Relaxed structures from a DFT study of SiH2I2 adsorbed on Si/Ti-terminated Ti5Si3(0001)

They can include metastable forms and reference structures, such as a clean host or a free molecule. Learned potentials proposed many of the starting structures, and made any amorphous part.

A slab (H2I2Si37Ti54, net moment 0.7 μB), relaxed in rev-vdW-DF2 with the first 48 atoms held:
95
Lattice="12.894 0 0 -6.447 11.1665 0 0 0 25" pbc="T T F"
Si 6.447 0.807 6
Si 2.525 1.458 6
Si 10.369 1.458 6
Ti 0 1.858 6
Ti 4.838 2.793 6
Ti 8.056 2.793 6
Si 0 4.529 6
Si 3.922 5.18 6
Si 8.972 5.18 6
Ti 6.447 5.58 6
Ti -1.609 6.515 6
Ti 1.609 6.515 6
Si 6.447 8.251 6
Si -2.525 8.902 6
Si 2.525 8.902 6
Ti 0 9.303 6
Ti -4.838 10.237 6
Ti 4.838 10.237 6
Ti 4.298 0 7.276
Ti 8.596 0 7.276
Ti -2.149 3.722 7.276
Ti 2.149 3.722 7.276
Ti -4.298 7.444 7.276
Ti 4.298 7.444 7.276
Ti 1.609 0.929 8.552
Ti 11.285 0.929 8.552
Ti 6.447 1.864 8.552
Si 3.922 2.264 8.552
Si 8.972 2.264 8.552
Si 0 2.915 8.552
Ti 4.838 4.651 8.552
Ti 8.056 4.651 8.552
Ti 0 5.586 8.552
Si -2.525 5.987 8.552
Si 2.525 5.987 8.552
Si 6.447 6.637 8.552
Ti -1.609 8.373 8.552
Ti 1.609 8.373 8.552
Ti 6.447 9.308 8.552
Si -3.922 9.709 8.552
Si 3.922 9.709 8.552
Si 0 10.36 8.552
Ti 4.298 0 9.829
Ti 8.596 0 9.829
Ti -2.149 3.722 9.829
Ti 2.149 3.722 9.829
Ti -4.298 7.444 9.829
Ti 4.298 7.444 9.829
Ti 4.86 2.805 11.025
Ti -1.562 6.542 11.037
Si 2.568 1.482 11.121
Si 10.325 1.484 11.121
Ti 0.001 1.83 11.092
Ti 8.022 2.813 11.06
Si 0.004 4.508 11.069
Si 3.889 5.199 11.079
Ti 6.451 5.554 11.056
Ti 1.584 6.535 11.068
Si 6.45 8.21 11.112
Si -2.546 8.913 11.078
Si 2.555 8.916 11.082
Ti 0.005 9.259 11.055
Ti -4.861 10.255 11.087
Ti 4.869 10.257 11.089
Si 6.448 0.772 11.173
Si 9.007 5.197 11.175
Ti -2.098 3.735 12.525
Ti 2.112 3.743 12.524
Ti -4.273 7.464 12.54
Ti 4.287 7.454 12.532
Ti -2.152 11.124 12.531
Ti 2.16 11.131 12.535
Ti 4.864 4.625 13.449
Ti 1.609 0.923 13.478
Ti 11.277 0.936 13.492
Si 3.904 2.26 13.544
Ti 0.015 5.581 13.452
Ti -1.619 8.383 13.457
Ti 1.638 8.377 13.466
Ti 6.455 9.302 13.478
Si 8.973 2.264 13.574
Si -2.451 6.023 13.624
Si 6.444 6.631 13.624
Si 0.008 10.3 13.632
Ti 6.448 1.861 13.711
Si 0.007 2.872 13.717
Ti 8.114 4.668 13.731
Si 2.514 5.998 13.672
Si -3.953 9.726 13.712
Si 3.968 9.724 13.701
H 4.62 4.583 15.28
Si 6.128 4.014 15.5
I 8.991 4.894 16.32
I 6.31 1.333 16.425
H 6.097 4.371 16.94

A slab (H2I2Si37Ti54, net moment 2.1 μB), relaxed in rev-vdW-DF2 with the first 48 atoms held:
95
Lattice="12.894 0 0 -6.447 11.1665 0 0 0 25" pbc="T T F"
Si 6.447 0.807 6
Si 2.525 1.458 6
Si 10.369 1.458 6
Ti 0 1.858 6
Ti 4.838 2.793 6
Ti 8.056 2.793 6
Si 0 4.529 6
Si 3.922 5.18 6
Si 8.972 5.18 6
Ti 6.447 5.58 6
Ti -1.609 6.515 6
Ti 1.609 6.515 6
Si 6.447 8.251 6
Si -2.525 8.902 6
Si 2.525 8.902 6
Ti 0 9.303 6
Ti -4.838 10.237 6
Ti 4.838 10.237 6
Ti 4.298 0 7.276
Ti 8.596 0 7.276
Ti -2.149 3.722 7.276
Ti 2.149 3.722 7.276
Ti -4.298 7.444 7.276
Ti 4.298 7.444 7.276
Ti 1.609 0.929 8.552
Ti 11.285 0.929 8.552
Ti 6.447 1.864 8.552
Si 3.922 2.264 8.552
Si 8.972 2.264 8.552
Si 0 2.915 8.552
Ti 4.838 4.651 8.552
Ti 8.056 4.651 8.552
Ti 0 5.586 8.552
Si -2.525 5.987 8.552
Si 2.525 5.987 8.552
Si 6.447 6.637 8.552
Ti -1.609 8.373 8.552
Ti 1.609 8.373 8.552
Ti 6.447 9.308 8.552
Si -3.922 9.709 8.552
Si 3.922 9.709 8.552
Si 0 10.36 8.552
Ti 4.298 0 9.829
Ti 8.596 0 9.829
Ti -2.149 3.722 9.829
Ti 2.149 3.722 9.829
Ti -4.298 7.444 9.829
Ti 4.298 7.444 9.829
Ti 0.003 1.803 10.987
Ti 4.88 10.254 11.05
Si 6.438 0.786 11.074
Si 2.548 1.461 11.093
Si 10.341 1.466 11.15
Ti 4.861 2.806 11.076
Ti 8.027 2.809 11.092
Si 3.897 5.186 11.07
Si 8.987 5.201 11.075
Ti 6.442 5.536 11.072
Ti -1.579 6.536 11.101
Ti 1.585 6.528 11.07
Si 6.451 8.208 11.141
Si -2.56 8.921 11.104
Si 2.565 8.929 11.133
Ti -0.006 9.283 11.068
Ti -4.862 10.24 11.056
Si -0.002 4.484 11.184
Ti 4.302 0.02 12.536
Ti 8.517 0.039 12.528
Ti 2.206 3.706 12.501
Ti 10.649 3.754 12.508
Ti -4.283 7.42 12.547
Ti 4.296 7.365 12.508
Si -0.046 2.944 13.357
Ti 1.497 8.297 13.424
Si 3.764 9.624 13.433
Ti 1.567 0.926 13.498
Ti 6.449 1.841 13.469
Ti 4.82 4.656 13.463
Ti 8.088 4.657 13.483
Ti -1.619 8.369 13.481
Ti 11.368 0.84 13.646
Ti 6.425 9.329 13.577
Si -3.948 9.72 13.631
Si 3.964 2.277 13.695
Si 8.955 2.266 13.708
Ti 0.011 5.505 13.701
Si -2.483 6.009 13.712
Si 2.498 5.984 13.673
Si 6.456 6.601 13.659
Si -0.023 10.313 13.7
H 1.614 1.386 15.399
Si 0.077 1.731 15.577
I 5.117 10.042 15.969
I 0.176 4.419 16.338
H -0.035 1.377 17.031

A slab (H2I2Si37Ti54, net moment 0.2 μB), relaxed in rev-vdW-DF2 with the first 48 atoms held:
95
Lattice="12.894 0 0 -6.447 11.1665 0 0 0 25" pbc="T T F"
Si 6.447 0.807 6
Si 2.525 1.458 6
Si 10.369 1.458 6
Ti 0 1.858 6
Ti 4.838 2.793 6
Ti 8.056 2.793 6
Si 0 4.529 6
Si 3.922 5.18 6
Si 8.972 5.18 6
Ti 6.447 5.58 6
Ti -1.609 6.515 6
Ti 1.609 6.515 6
Si 6.447 8.251 6
Si -2.525 8.902 6
Si 2.525 8.902 6
Ti 0 9.303 6
Ti -4.838 10.237 6
Ti 4.838 10.237 6
Ti 4.298 0 7.276
Ti 8.596 0 7.276
Ti -2.149 3.722 7.276
Ti 2.149 3.722 7.276
Ti -4.298 7.444 7.276
Ti 4.298 7.444 7.276
Ti 1.609 0.929 8.552
Ti 11.285 0.929 8.552
Ti 6.447 1.864 8.552
Si 3.922 2.264 8.552
Si 8.972 2.264 8.552
Si 0 2.915 8.552
Ti 4.838 4.651 8.552
Ti 8.056 4.651 8.552
Ti 0 5.586 8.552
Si -2.525 5.987 8.552
Si 2.525 5.987 8.552
Si 6.447 6.637 8.552
Ti -1.609 8.373 8.552
Ti 1.609 8.373 8.552
Ti 6.447 9.308 8.552
Si -3.922 9.709 8.552
Si 3.922 9.709 8.552
Si 0 10.36 8.552
Ti 4.298 0 9.829
Ti 8.596 0 9.829
Ti -2.149 3.722 9.829
Ti 2.149 3.722 9.829
Ti -4.298 7.444 9.829
Ti 4.298 7.444 9.829
Ti 4.855 2.803 11.04
Ti 8.024 2.813 11.035
Ti 6.448 5.543 11.037
Si 6.448 0.771 11.092
Si 2.553 1.474 11.109
Si 10.324 1.484 11.121
Ti -0.006 1.827 11.085
Si 0.004 4.5 11.088
Si 3.891 5.2 11.093
Ti -1.574 6.536 11.075
Ti 1.582 6.532 11.079
Si 6.447 8.2 11.12
Si -2.549 8.921 11.088
Si 2.548 8.916 11.083
Ti 0.001 9.271 11.081
Ti -4.868 10.248 11.084
Ti 4.865 10.253 11.088
Si 9.002 5.197 11.172
Ti -2.116 3.74 12.539
Ti 2.142 3.734 12.54
Ti -4.267 7.463 12.539
Ti 4.265 7.455 12.53
Ti 2.14 11.132 12.53
Ti -2.14 11.156 12.54
Ti 1.607 0.928 13.474
Ti 11.285 0.934 13.484
Ti 6.454 1.936 13.477
Ti 4.902 4.622 13.477
Ti 0.013 5.561 13.476
Ti -1.626 8.397 13.476
Ti 1.622 8.381 13.472
Ti 6.451 9.307 13.484
Si 3.919 2.263 13.638
Si 8.983 2.254 13.568
Si 6.443 6.652 13.57
Si 0.01 2.877 13.695
Ti 8.053 4.65 13.695
Si -2.474 6.016 13.661
Si 2.503 6 13.688
Si -3.95 9.737 13.691
Si 3.958 9.73 13.693
Si 0 10.333 13.691
H 6.605 1.924 15.334
H 4.968 4.758 15.335
Si 5.905 3.41 15.44
I 8.092 4.672 16.49
I 4.764 2.75 17.571

A slab (H2I2Si37Ti54, net moment 3 μB), relaxed in rev-vdW-DF2 with the first 48 atoms held:
95
Lattice="12.894 0 0 -6.447 11.1665 0 0 0 25" pbc="T T F"
Si 6.447 0.807 6
Si 2.525 1.458 6
Si 10.369 1.458 6
Ti 0 1.858 6
Ti 4.838 2.793 6
Ti 8.056 2.793 6
Si 0 4.529 6
Si 3.922 5.18 6
Si 8.972 5.18 6
Ti 6.447 5.58 6
Ti -1.609 6.515 6
Ti 1.609 6.515 6
Si 6.447 8.251 6
Si -2.525 8.902 6
Si 2.525 8.902 6
Ti 0 9.303 6
Ti -4.838 10.237 6
Ti 4.838 10.237 6
Ti 4.298 0 7.276
Ti 8.596 0 7.276
Ti -2.149 3.722 7.276
Ti 2.149 3.722 7.276
Ti -4.298 7.444 7.276
Ti 4.298 7.444 7.276
Ti 1.609 0.929 8.552
Ti 11.285 0.929 8.552
Ti 6.447 1.864 8.552
Si 3.922 2.264 8.552
Si 8.972 2.264 8.552
Si 0 2.915 8.552
Ti 4.838 4.651 8.552
Ti 8.056 4.651 8.552
Ti 0 5.586 8.552
Si -2.525 5.987 8.552
Si 2.525 5.987 8.552
Si 6.447 6.637 8.552
Ti -1.609 8.373 8.552
Ti 1.609 8.373 8.552
Ti 6.447 9.308 8.552
Si -3.922 9.709 8.552
Si 3.922 9.709 8.552
Si 0 10.36 8.552
Ti 4.298 0 9.829
Ti 8.596 0 9.829
Ti -2.149 3.722 9.829
Ti 2.149 3.722 9.829
Ti -4.298 7.444 9.829
Ti 4.298 7.444 9.829
Ti 0 1.82 11.037
Ti 4.855 10.248 11.041
Ti -4.87 10.257 11.035
Si 6.451 0.778 11.088
Si 10.338 1.477 11.093
Ti 4.873 2.814 11.074
Ti 8.028 2.81 11.079
Si 0 4.477 11.12
Si 3.898 5.199 11.089
Si 8.995 5.193 11.083
Ti 6.448 5.548 11.08
Ti -1.582 6.531 11.088
Ti 1.579 6.526 11.084
Si 6.448 8.215 11.092
Si -2.57 8.928 11.121
Si 2.553 8.918 11.108
Ti -0.006 9.271 11.086
Si 2.554 1.475 11.174
Ti 4.331 0.017 12.538
Ti 8.589 0.012 12.54
Ti 2.18 3.74 12.538
Ti 10.712 3.733 12.529
Ti 4.307 7.434 12.54
Ti 8.587 7.409 12.529
Ti 11.346 0.902 13.477
Ti 6.458 1.841 13.476
Ti 4.822 4.673 13.476
Ti 8.066 4.657 13.472
Ti 0.003 5.585 13.484
Ti -1.609 8.378 13.484
Ti 1.606 8.371 13.473
Ti 6.454 9.377 13.477
Si -0.004 2.931 13.57
Si -3.91 9.698 13.567
Si 3.92 9.708 13.639
Ti 1.604 0.926 13.7
Si 3.97 2.292 13.66
Si 8.95 2.278 13.686
Si -2.49 6.007 13.693
Si 2.497 6.014 13.691
Si 6.447 6.61 13.689
Si 0.01 10.322 13.695
H 11.402 1.025 15.332
H 6.589 9.362 15.331
Si 5.907 10.855 15.438
I 1.656 0.956 16.488
I 4.781 10.204 17.581
